Computed values

Q: What does r²SCAN+rVV10 give for a C atom (in C2H6N; bonded to 3 H and N; one of 2 alike) of reacted ZrCp(NMe2)3 (split into C9H17FN2Zr (with F from the slab, on F) and C2H6N (on Si)) on Si(100)-(2×1), with one F on each dimer atom (coverage 0.85 per nm²) (remark: other products may be lower)?
A: The shortest bond length C-H is 1.09 Å, the longest bond length C-H is 1.10 Å, the bond length C-N is 1.46 Å and the height above the adsorbate-free surface's top heavy atom is 1.3 Å.

Task: estimate the r²SCAN+rVV10 result for a C atom (bonded to 3 H and N; one of 4 alike) of intact adsorbed SiMe2(NMe2)2 on bare β-Ga2O3 (010) surface (areal coverage of 0.73 per square nanometer) (remark: the surface is metastable, as it has a lower form; at best metastable, as a reacted form is lower).
Answer: shortest bond length C-H 1.09 Å, longest bond length C-H 1.10 Å, bond length C-N 1.50 Å and height above the adsorbate-free surface's top heavy atom 2.1 Å

Q: What does r²SCAN+rVV10 give for a C atom (bonded to 3 H and N; one of 4 alike) of intact adsorbed Hf(NEtMe)4 on clean (100) facet of the cubic polymorph of TaN (distorted structure) (areal coverage of 0.65 per square nanometer) (remark: the thin slab distorts; the surface is metastable, as it has a lower form)?
A: The shortest bond length C-H is 1.09 Å, the longest bond length C-H is 1.10 Å, the bond length C-N is 1.47 Å and the height above the adsorbate-free surface's top heavy atom is 2.3 Å.

Task: estimate the r²SCAN+rVV10 result for a C atom (bonded to 3 H and C; one of 6 alike) of intact adsorbed SiH2(NHtBu)2 on bare (110)-oriented molybdenum surface (areal coverage of 0.65 per square nanometer) (remark: at best metastable, as a reacted form is lower).
Answer: shortest bond length C-H 1.09 Å, longest bond length C-H 1.11 Å, bond length C-C 1.52 Å and height above the adsorbate-free surface's top heavy atom 3.2 Å

Task: estimate the r²SCAN+rVV10 result for a C atom (in C6H17HfN2O; bonded to 3 H and N; one of 2 alike) of the adsorbed product of the step O-Hf(NEtMe)3* + H2O → O-Hf(NEtMe)2(OH)* + HNEtMe (earlier: Hf(NEtMe)4 binds at O-H and loses NEtMe as HNEtMe) on monoclinic ZrO2(001) hydroxylated to 7.5 bridged OH groups/nm² (areal coverage of 0.93 per square nanometer) (remark: the product may have lower forms).
Answer: shortest bond length C-H 1.09 Å, longest bond length C-H 1.10 Å, bond length C-N 1.45 Å and height above the adsorbate-free surface's top heavy atom 3.8 Å

Q: What does r²SCAN+rVV10 give for a C atom (in C2H6Al; bonded to 3 H and Al) of the adsorbed product of the step O-H* + AlMe3 → O-AlMe2* + CH4 on hydroxylated monoclinic HfO2(-111), with 2.3 terminal OH and 2.3 bridging OH per nm² (coverage 0.76 per nm²) (remark: the product may have lower forms)?
A: The shortest bond length C-H is 1.09 Å, the longest bond length C-H is 1.10 Å, the bond length C-Al is 1.95 Å and the height above the adsorbate-free surface's top heavy atom is 2.2 Å.